DFT results

TiWO5 (space group I4mm), at 6 GPa / MACE-MPA-0 (machine-learned potential) / V/N 17 Å³/atom
RuOS (space group Pmn2_1) / SevenNet-l3i5 (machine-learned potential) / V/N 13 Å³/atom
ordered Ge2.5Si1.5C (space group Cm) / r²SCAN / V/N 17 Å³/atom
MoWO5 (space group I4mm), at 10 gigapascals / PBE / V/N 17 Å³/atom
GaAl3O6 (space group R3), +1.2% biaxial strain in the (0001) plane / PBE / V/N 9 Å³/atom
Li2Nb3S6Te (space group Amm2) / LDA / V/N 19 Å³/atom
Ge5Si (space group I-4m2) / GFN1-xTB (tight binding) / V/N 24 Å³/atom
ordered Ga0.5Al0.5P0.5As0.5 (space group Pmm2), +0.5% (001) biaxial strain / GFN1-xTB (tight binding) / V/N 22 Å³/atom